HSE06-D3(BJ)//r2SCAN+rVV10 run on fivefold site of ScF3(100), reaction Sc* + 3 F* + PMe3(g) → Sc vacancy + ScF3(PMe3)(g) at a top Sc atom (originally bonded to 5 F), 1.62 nm² cell (remark: not checked against measurements; the vacancy's form may be peculiar to r2SCAN+rVV10) finished: energy of the overall reaction per atom removed = 4.44 eV
rev-vdW-DF2//r2SCAN+rVV10 run on fluorinated β-Ga2O3(010) with 11.6 F/nm², reaction Ga* + 3 F* + 2 SiCl4(g) → Ga vacancy + GaFCl2(g) + 2 SiFCl3(g) at a top Ga atom (originally bonded to 3 F and 2 O), 1.37 nm² cell (remark: r2SCAN+rVV10 missed its lab check on which materials etch; the surface is metastable, as it has a lower form) finished: energy of the overall reaction per atom removed = 2.25 eV
HSE06-D3(BJ)//r2SCAN+rVV10 run on HfF4(100), reaction Hf* + 4 F* + 2 Hhfac(g) → Hf vacancy + HfF2(hfac)2(g) + 2 HF(g) at a top Hf atom (originally bonded to 6 F), 1.52 nm² cell (remark: r2SCAN+rVV10 missed its lab check on which materials etch) finished: energy of the overall reaction per atom removed = 2.78 eV
RPBE//r2SCAN+rVV10 run on ZnF2 surface with (110) orientation, reaction Zn* + 2 F* + Ga(NMe2)3(g) → Zn vacancy + ZnF(NMe2)(g) + GaF(NMe2)2(g) at a top Zn atom (originally bonded to 5 F), 1.65 nm² cell (remark: r2SCAN+rVV10 missed its lab check on which materials etch) finished: energy of the overall reaction per atom removed = 1.53 eV
r2SCAN+rVV10 run on NiCl2 surface with (10-14) orientation, reaction Ni* + 2 Cl* + H2(g) → Ni vacancy + NiHCl(g) + HCl(g) at a top Ni atom (originally bonded to 5 Cl), 1.44 nm² cell (remark: this method missed its lab check on which materials etch) finished: energy of the overall reaction per atom removed = 4.99 eV
rev-vdW-DF2//r2SCAN+rVV10 run on solid ZnO (P63mc), etch reaction ZnO(s) + 2 HCl(g) + 2 PEt3(g) → ZnCl2(PEt3)2(g) + H2O(g) (remark: only r2SCAN+rVV10 has a lab check's verdict) finished: energy of the overall reaction per atom removed = -2.25 eV
ωB97M-V//r2SCAN+rVV10 run on YF3 surface with (010) orientation, reaction Y* + 3 F* + NH3(g) → Y vacancy + YF3(NH3)(g) at a top Y atom (originally bonded to 8 F), 1.66 nm² cell (remark: not checked against measurements) finished: energy of the overall reaction per atom removed = 5.31 eV
RPBE//r2SCAN+rVV10 run on solid InF3 (R-3c), etch reaction InF3(s) + Hacac(g) → InF2(acac)(g) + HF(g) (remark: only r2SCAN+rVV10 has a lab check's verdict) finished: energy of the overall reaction per atom removed = 1.32 eV